DFT results

crystal	symmetry	system	method	remark	energy of the pair relative to the two isolated defects [eV]
Cd4AlZn7S12	P3m1	far pair	BEEF-vdW	doubtful: it includes the strain energy of another functional's geometry	0.005
As12 Ga13 Pb2 Sb3	Cm	large pair separation	DFT-LDA	doubtful: it includes the strain energy of another functional's geometry	0.207
Bi1 Sc7 Se2 Te2	P1	pair in the close arrangement	r²SCAN	doubtful: it includes the strain energy of another functional's geometry	-1.172
B3 Ca1 N5 P1 Sr4	Pm	large pair separation	GGA-PBEsol	doubtful: the cells may differ in a second way, such as a distortion that only some of them made, so their differences needn't come from the stated change	-1.366